Calculated properties

bare W(110) vs. amorphous Si3N4, NH2 and NH densities 4.3 and 4.3 nm⁻², initial uptake of bis(tert-butylimido)bis(dimethylamido)molybdenum after the inhibitor trimethoxy(propyl)silane (100 Pa; a layer with a one-molecule gap in each cell wherever it stays), precursor supplied at 10 Pa
functional: transition-state theory on r2SCAN+rVV10 (no better than guessing on published processes)
remark: this method missed its lab check on sticking probabilities; first steps on ideal surfaces, not a film's selectivity; one patch of a glass that a learned potential made; the slab has a lower form; this approach missed its lab check on selectivity
orders of magnitude by which uptake on W(110) is faster than on Si3N4 at 150 °C: 4.6